First-principles data

## O(2×1)/W(110) with threefold-hollow adsorption at θ_O = 0.5, surface W atom (bonded to O and 10 W, and to O and Ru of the adsorbate; 1.2 Å below the adsorbate-free surface's top heavy atom) beside reacted RuO4 (split into O2Ru (on W) and 2 × O (on W)), adsorbed at a surface density of 0.88 × 10¹⁴ per cm²
RPBE ΔSCF on r²SCAN+rVV10 geometries results
remark: its lab check passed, but had no case like this; other products may be lower
W 4f7/2 binding energy (referenced to the Fermi level, calibrated to one measured line): 31.59 eV
W 4f7/2 core-level shift with respect to the substrate line: 0.20 eV